First-principles data

an O vacancy near the interface of SiO2 on Si0.75Ge0.25(110) strained to Si (4.7 Å into the amorphous SiO2 from interface 2, at a site bonded to 2 Si) was studied in HSE06 (remark: one site in one model; one charge is only metastable; this method missed its lab check), where its defect transition level (+2/0) above EV of Si0.75Ge0.25 equals -1.25 eV, its Ec − E(+2/0), Si0.75Ge0.25 equals 2.14 eV, its thermodynamic charge-state transition energy (+2/0) measured from the valence band top of amorphous SiO2 equals 2.61 eV, its trap depth below the conduction band of amorphous SiO2, +2/0 transition equals 4.86 eV, its defect transition level (+1/0) above EV of Si0.75Ge0.25 equals -2.83 eV and its Ec − E(+1/0), Si0.75Ge0.25 equals 3.72 eV.

Within r²SCAN, interstitial H near the interface of Si0.75Ge0.25 on Si(001) with the Si0.75Ge0.25 coherently strained (1.3 Å into the Si from interface 1, bonded to 2 Si at charge +1, bonded to 1 Si at charge -1) (remark: one site in one model; a metastable level in HSE06; the same calculation in HSE06 missed its lab check) is found to have a defect transition level (+1/0) above EV of Si0.75Ge0.25 of 0.37 eV and a defect transition level (0/-1) above EV of Si0.75Ge0.25 of 0.24 eV.

an O vacancy with added H near the interface of HfO2/SiO2 on Si0.75Ge0.25(001) strained to Si (0.1 Å into the amorphous SiO2 from interface 1, the upper (001) face of Si0.75Ge0.25 against SiO2) was studied in TASK (remark: one site in one model; the same calculation in HSE06 missed its lab check), where its defect transition level (+1/-1) above EV of Si0.75Ge0.25 equals 0.41 eV.